We ran PBEsol on Zr2Ti2NbN5 in Immm (at 4 GPa) and found that its cell length a is 3.086 Å, its b is 4.388 Å, its lattice parameter c is 15.45 Å, its density ρ is 7.003 g cm⁻³, its average distance from each atom to its closest neighbor is 2.159 Å and its minimum distance from Ti to its nearest neighbors is 2.139 Å.
When TiPBr in P3m1 is calculated with PBE+D3(BJ), the cell length a is 3.491 Å, the lattice parameter c is 5.893 Å, the density ρ is 4.239 g cm⁻³, the average distance from each atom to its closest neighbor is 2.483 Å, the minimum distance from Ti to its nearest neighbors is 2.382 Å and the d_max from Ti to its first coordination shell is 2.683 Å.